Simulation summary

PBEsol ΔSCF on r2SCAN+rVV10 geometries run on hydroxylated α-cristobalite SiO2(101) (single silanols, 4.9 OH/nm²), O atom (in C12H29HfO4; bonded to H, C and Hf; donating an H bond to O) of reacted Hf(OiPr)4 (turned into C12H29HfO4 (with H from the slab, on O)), surface coverage 0.61 nm⁻² (remark: not checked against measurements; other products may be lower) finished: core-level O 1s binding-energy shift (relative to O bonded to C and Hf in gaseous Hf(OiPr)4) = 1.87 eV
r2SCAN+rVV10 run on bare Ru(0001), C atom (in C14H17Ru; bonded to H, 2 C and Ru, and to Ru of the surface; one of 2 alike) of the adsorbed product of the step Ru(EtCp)2 → C14H17Ru* + H* (Ru(EtCp)2 dissociates at a C-H bond of an ethyl's CH3), coverage 0.99 per nm² (remark: the product may have lower forms) finished: C–H bond length = 1.08 angstrom, minimum C–C bond length = 1.45 angstrom, longest C-C bond distance = 1.46 angstrom, C–Ru bond length = 2.19 angstrom, C–Ru bond length to the surface = 2.37 angstrom, height above the topmost non-hydrogen atom of the adsorbate-free surface = 2.4 angstrom
r2SCAN run on low-density amorphous InGaZnO4 (4.75 g/cm³), O atom (bonded to 1 In, 1 Ga and 1 Zn at 1.85 to 2.12 Å), no defects, quench #1 (remark: such values missed their lab check; a learned potential made the glass) finished: ¹⁷O quadrupole coupling constant (C_Q) = 3.68 MHz, asymmetry ηQ of the quadrupole coupling tensor = 0.54
HSE06 run on diamond cubic Si, Ru interstitial defect, most stable configuration of each charge state finished: formation energy relative to the unstrained crystal at -1.5% hydrostatic volume strain, defect charge 0 = 26 meV, formation energy relative to the unstrained crystal at +1.5% hydrostatic volume strain, defect charge 0 = -24 meV, formation energy shift for q = 0 under -2% in-plane biaxial strain on (001), energetically preferred orientation = 37 meV, formation energy shift for q = 0 under +2% in-plane biaxial strain on (001), energetically preferred orientation = -45 meV, strain-induced shift in formation energy for the lowest-energy defect orientation, uniaxial stress along [110], -1% strain, q = 0 = 9 meV, strain-induced shift in formation energy for the lowest-energy defect orientation, uniaxial stress along [110], +1% strain, q = 0 = -11 meV
rev-vdW-DF2 run on bare monoclinic HfO2(-111), ordered monolayer of the carboxylic acid C5H10O2 (R-COOH → RCOO* + H*, R = butyl, H* on a surface anion), 2.29 molecules per nm², 1 per cell finished: number of gauche defects in the chains = 0 per cell, mean number of surface anchoring bonds = 2 per molecule, average O–Hf bond length (molecule–surface) = 2.19 angstrom
r2SCAN+rVV10 run on amorphous Si3N4 with 4.3 NH2 and 4.3 NH per nm², reaction [C5HF6O2]* + HfCp(NMe2)3 → NMe2* + [C5HF6O2]Hf(C5H5)(NMe2)2 (HfCp(NMe2)3 = (cyclopentadienyl)tris(dimethylamido)hafnium) at a full inhibitor layer of hexafluoroacetylacetone (enol) (bound by Hhfac + NH2* → C5HO2F6* + NH3; 1.7 per nm²), 1.16 nm² cell (remark: one patch of a glass that a learned potential made; the slab has a lower form) finished: QTAIM charge of the reacting Si atom at the transition state = 3.04 e, QTAIM charge of the reacting O atom at the transition state = -1.34 e, QTAIM charge of the reacting Hf atom at the transition state = 2.42 e, QTAIM charge of the reacting N atom at the transition state = -1.19 e
PBEsol run on layered hexagonal (held flat) Ga0.75Sc0.25N with Y on 8.33% of the cation sites, stress-free, one quasi-random Ga32Sc12Y4N48 cell (remark: the same calculation in HSE06 missed its lab check) finished: theoretical bandgap energy (counting any defect levels) = 1.4 eV
r2SCAN+rVV10 run on clean InP(110), reaction As (adatom) + P (top layer) → As (top layer) + P (adatom) (an adatom's exchange into the top layer), 1.47 nm² cell (remark: not checked against measurements) finished: reaction energy = 0.32 eV, E_rxn to the product, at the best site located = -0.01 eV
rev-vdW-DF2//r2SCAN+rVV10 run on clean (110) surface of molybdenum, reaction MoO2(acac)2 → C10H13MoO6* + H* (by C-H scission; MoO2(acac)2 = bis(acetylacetonato)dioxomolybdenum) at a full inhibitor layer of butanethiol (bound by BuSH → C4H9S* + ½ H2; 5.9 per nm²), less one molecule per cell,, in-plane cell area 1.54 nm² (remark: not checked against measurements; a product has no bond to the surface, and might desorb) finished: reaction energy before product desorption, relative to the separated reactants = 0.23 eV
r2SCAN+rVV10 run on Sr_Hf–V_O complex at the 180° (010) domain wall in orthorhombic Pca2_1 HfO2, X2^- mode changes sign across the DW, polar layers unshifted (locally Pbca), q = 0, pair at (0, 0, 0) and (0.25, -0.25, 0.25) in the nonpolar reference cell, O_3c site, 1 pair/53 Å² of DW (remark: not checked against measurements) finished: trapping energy of the defect at the domain wall, positive if attractive = 0.111 eV, defect energy offset between the two domains, magnitude = 0.000 eV
HSE06 run on O vacancy with added F near the amorphous Al2O3/amorphous InGaZnO4 interface, d_int = 0.2 Å (in a-InGaZnO4, from interface #1) (remark: one site in one model; not checked against measurements) finished: energy required to remove the F atom to a free neutral atom at fixed defect charge +1 = 5.91 eV
r2SCAN+rVV10 run on initially bare Al(110), after adsorbing 13.3 Br per nm², removal of one surface atom as AlBr(g), 0.90 nm² cell (remark: not checked against measurements; a rebuilt layer, which a real surface needn't reach; an upper bound) finished: E_rem, lowest value among the sites found, any ligands sourced from the surface = 2.72 eV